First-principles data

We ran r2SCAN+rVV10 on HfO<sub>2</sub> + 6.25 at.% Ti (cation basis), orthorhombic Pbca, antipolar (on a (001) polar-phase template at +2% epitaxial strain, in its own energetically favored orientation, one Hf<sub>30</sub>Ti<sub>2</sub>O<sub>64</sub> quasirandom configuration) and found that its ECN(Ti) is 6.2, its average bond distance of Ti to its bonded neighbors is 2.050 angstrom, its ECN(Hf) is 6.8, its average bond distance of Hf to its bonded neighbors is 2.146 angstrom, its ECN(O) is 3.4 and its average bond distance of O to its bonded neighbors is 2.136 angstrom.